Ga2O3 with an amorphous structure, Ga atom (bonded to 6 O; 3.13 Å from the defect) at an O vacancy (charge +2; the missing O was bonded to 3 Ga; nearest metals Ga at 2.1 Å, Ga at 2.1 Å, Ga at 2.2 Å, Ga at 3.1 Å and Ga at 3.1 Å)
functional: HSE06 on r2SCAN geometries
remark: such values missed their lab check; a learned potential made the glass
NQCC C_Q for Ga-71: 10.6 MHz

amorphous In-Ga oxide (In:Ga = 1:5), Ga atom (bonded to 4 O; 3.33 Å from the defect) at an O vacancy holding two H (charge 0; as two H on metals; the missing O was bonded to 3 Ga; nearest metals Ga at 2.0 Å, Ga at 2.1 Å, Ga at 2.5 Å, Ga at 3.4 Å and In at 3.5 Å)
functional: HSE06 on r2SCAN geometries
remark: such values missed their lab check; a learned potential made the glass
NQCC C_Q for Ga-71: 15.4 MHz